DFT results

Formula & Case & Functional & Remark & Isotropic ¹⁷⁷Hf hyperfine coupling a [MHz] & Axial ¹⁷⁷Hf hyperfine coupling b (A∥ = a + 2b) [MHz] \\
\hline
ferroelectric orthorhombic hafnium(IV) oxide & hafnium-site titanium (TiHf), charge -1, spin 1/2, about C1 symmetry, nucleus: Hf with 7 O at 2.05 to 2.27 Å, 3.54 Å from the atom with the most spin & HSE & hardly checked against measurements for such a metal; the electron may be partly the host's own; the isotropic part lacks core polarization & 4.74 & 0.20 \\